Task: estimate the r2SCAN result for an O atom (bonded to 2 In and 1 Ga; to 1 In and 2 Ga without the defect; 3.24 Å from the defect) at an O vacancy with two H 3.9 and 4.1 Å away (charge 0; as two H on metals; the missing O was bonded to 3 Ga; the metals nearest to the vacant site are Ga at 2.1 Å, Ga at 2.1 Å, Ga at 2.8 Å, Ga at 2.9 Å and Ga at 2.9 Å) in amorphous In-Ga-O with In:Ga = 1:5 (remark: not checked against measurements; a learned potential made the glass; includes a lasting rearrangement of the glass; with the core hole its sign may differ).
Answer: initial-state contribution to the O 1s binding energy shift from the average over O atoms in the defect-free film -0.10 eV and initial-state O 1s core-level binding energy shift relative to the same atom in the defect-free structure 0.28 eV